First-principles data

crystal  space group  system  theory  result
cesium hexabromotungstate(IV)  I4/mmm, #139  -  r2SCAN+rVV10  density ρ 5.10 g/cm^3; E_compound − E_competing phases -57 meV/atom; cohesive energy 3.41 eV atom⁻¹
YMn2B2  I4/mmm  no spin  DFT (r2SCAN)  density ρ 6.14 g/cm^3; cohesive energy 4.78 eV atom⁻¹; N(EF) 1.068 per eV per atom
Ni1 Sc1 Zr1  Fmmm, #69  -  DFT (r2SCAN)  density ρ 5.86 g/cm^3; E_compound − E_competing phases 91 meV/atom; cohesive energy 5.06 eV atom⁻¹; N(EF) 1.06 per eV per atom
Fe2 Si2 Tm1  I4/mmm, #139  -  DFT (PBE)  density ρ 7.64 g/cm^3; E_compound − E_competing phases -57 meV/atom; N(EF) 0.90 per eV per atom
B2 Ru2 Th1  Fddd, #70  -  DFT (r2SCAN)  density ρ 10.19 g/cm^3; cohesive energy 6.82 eV atom⁻¹; N(EF) 0.28 per eV per atom
LiV2F6  P321  -  r2SCAN+U  density ρ 3.76 g/cm^3; E_compound − E_competing phases -11 meV/atom
Ba1 F6 Re1  R-3, #148  -  DFT (r2SCAN)  density ρ 6.29 g/cm^3; cohesive energy 4.98 eV atom⁻¹
Cs1 Ga4 K1 Mn1 O9  Cmcm, #63  -  r2SCAN+U  density ρ 5.17 g/cm^3; E_compound − E_competing phases 9 meV/atom